First-principles data

According to HSE06-D3(BJ)//r2SCAN+rVV10, the reaction SiH2Cl2(g) → SiH2Cl* + Cl* (dissociative adsorption) at neighbouring atoms of two dimers in one row (bare Si and bare Si) on otherwise H-terminated Si(001)-(2×1) (2.36 nm² simulation cell) (remark: not checked against measurements) has an adsorption energy before reaction (negative if bound) of -0.54 eV and a reaction energy (from the separated reactants to the product) of -2.74 eV. According to HSE06-D3(BJ)//r2SCAN+rVV10 with a ωB97M-V cluster correction, the etch step (*Ge)(*GeH)2GeH + MeOH(g) → (*Ge)(*GeH)2Ge(OCH3) + H2(g) (MeOH replacing H) on Ge(110):H (1 H per top Ge) (lateral cell size: 1.36 nm²) (remark: not checked against measurements) has an adsorption energy before reaction (negative if bound) of -0.22 eV, a reaction energy (from the separated reactants to the separated products) of -0.08 eV, a reaction energy (from the separated reactants to the adsorbed products, before desorption) of -0.13 eV and a desorption energy of the gaseous product of 0.05 eV. According to HSE06-D3(BJ)//r2SCAN+rVV10 with a ωB97M-V cluster correction, the etch step Cl2(g) → Cl (held as an anion, near the surface but with no covalent bond to it) + Cl (on the site's own Si and its neighbour Ge), with the surface's Si-Ge parted (the first reaction of Cl2 near the Si-Si back bond of (*Ge)(*GeCl)(*Si)SiCl) on Si$_{0.5}$Ge$_{0.5}$(100)(2×1) with one Cl per dimer atom (in-plane supercell area: 1.22 nm2) (remark: not checked against measurements; one random arrangement of the alloy) has an adsorption energy before reaction (negative if bound) of -0.18 eV and a reaction energy (from the separated reactants to the product) of 0.21 eV. According to HSE06-D3(BJ)//r2SCAN+rVV10 with a CCSD(T) cluster correction, the etch step (*O)2SiF2 + CH2F2(g) → (*O)SiF3 + *OCH2F (CH2F2 breaking the Si-O back bond; once the site has reacted with 1 HF) on α-cristobalite SiO2(101) with 4.9 single silanols per nm² (1.63 nm² cell) (remark: not checked against measurements) has an adsorption energy before reaction (negative if bound) of -0.31 eV and a reaction energy (from the separated reactants to the product) of -0.07 eV. At the RPBE//r2SCAN+rVV10 level, the reaction O-Ti(NMe2)3* + H2O → O-Ti(NMe2)2(OH)* + HNMe2 (co-reactant's ligand exchange; following O-H* + Ti(NMe2)4 → O-Ti(NMe2)3* + HNMe2; the grafted Ti is bonded to two O of the surface) on amorphous InGaZnO$_4$ with an areal OH density of 6.9 groups/nm² (1.16 nm² simulation cell) (remark: not checked against measurements; one patch of a glass that a learned potential made) shows an adsorption energy before reaction (negative if bound) of -0.36 eV, a reaction energy (from the separated reactants to the separated products) of -0.55 eV, a reaction energy (from the separated reactants to the separated products, at the best site found) of -0.84 eV, a reaction energy (from the separated reactants to the adsorbed products, before desorption) of 0.17 eV and a desorption energy of the gaseous product of -0.71 eV. According to HSE06-D3(BJ)//r2SCAN+rVV10, the ligand transfer F* + Hhfac → hfac* + HF, which hands hfac to a top Mg atom (originally bonded to 5 F) on MgF2(110) (1.58 nm² cell) (remark: not checked against measurements) has an adsorption energy before reaction (negative if bound) of -1.39 eV and a reaction energy (from the separated reactants to the separated products, in the surface's lowest form found) of -0.56 eV. According to RPBE//r2SCAN+rVV10, the ligand transfer F* + GeCl4 → Cl* + GeFCl3, which hands Cl to a top Zn atom (originally bonded to 4 F and 1 O) on (10$\bar{1}$0) surface of fluorinated wurtzite-type ZnO, 11.9 F atoms/nm² (in-plane supercell area: 1.34 nm2) (remark: not checked against measurements; the surface is metastable, as it has a lower form) has an adsorption energy before reaction (negative if bound) of 0.41 eV, a reaction energy (from the separated reactants to the separated products) of -0.32 eV, a reaction energy (from the separated reactants to the adsorbed products, before desorption) of -0.02 eV and a desorption energy of the gaseous product of -0.30 eV. According to RPBE//r2SCAN+rVV10, the reaction SiH4(g) + NH2* → NH(SiH3)* + H2(g) (exchange with a surface group; the two bonds swap partners) at a surface Ga atom on GaN(0001) with co-adsorbed H on surrounding sites (H-covered to 0.75 monolayer, next to an H-covered Ga, 1.05 nm² periodic surface cell) (remark: not checked against measurements; the surface rearranged as it relaxed) has an adsorption energy before reaction (negative if bound) of 0.04 eV, a reaction energy (from the separated reactants to the separated products) of -0.06 eV, a reaction energy (from the separated reactants to the adsorbed products, before desorption) of -0.02 eV and a desorption energy of the gaseous product of -0.03 eV. At the HSE06-D3(BJ)//r2SCAN+rVV10 level, the etch step (*N)2(*NH)TiF + H2O(g) → (*N)2TiF(OH)···*NH2 (H2O adding across the Ti-N back bond (to *NH); Ti in place of the reacting Si atom) on β-Si$_3$N$_4$(0001) with NH$_2$ and NH coverages of 6.0 and 6.0 nm⁻² (lateral cell size: 1.50 nm²) (remark: not checked against measurements) shows an adsorption energy before reaction (negative if bound) of -0.51 eV and a reaction energy (from the separated reactants to the product) of -0.34 eV. At the HSE06-D3(BJ)//r2SCAN+rVV10 level, the reaction SiCl2(g) + CH3* → CH2(SiHCl2)* (insertion in a surface bond) at a surface Si atom at a step's edge on 4H-SiC(000$\bar{1}$) with single-bilayer steps and hydrogen passivation everywhere but the reaction site (H adsorbed on a neighbouring Si atom, 2.62 nm² slab cell) (remark: not checked against measurements) shows an adsorption energy before reaction (negative if bound) of -0.90 eV and a reaction energy (from the separated reactants to the product) of -2.02 eV. According to ωB97M-V//r2SCAN+rVV10, the reaction O-H* + SiMe3(NMe2) → O-SiMe3* + HNMe2 (first ligand exchange) on hydroxylated α-Al2O3(1-102), with 4.1 terminal OH and 4.1 bridging OH per nm² (1.22 nm² cell) (remark: not checked against measurements; other bonds change too) has an adsorption energy before reaction (negative if bound) of -0.83 eV, a reaction energy (from the separated reactants to the separated products) of -1.05 eV, a reaction energy (from the separated reactants to the adsorbed products, before desorption) of -1.66 eV and a desorption energy of the gaseous product of 0.60 eV. According to ωB97M-V//r2SCAN+rVV10, the reaction SiHCl3(g) → SiHCl2* + Cl* (dissociative adsorption) at the two atoms of one dimer (bare Si and bare Si) on otherwise H-terminated Si$_{0.75}$Ge$_{0.25}$(001)-(2×1), coherently strained to Si (−1.0% strain) (2.36 nm² simulation cell) (remark: not checked against measurements; one random arrangement of the alloy) has an adsorption energy before reaction (negative if bound) of -0.46 eV and a reaction energy (from the separated reactants to the product) of -2.54 eV.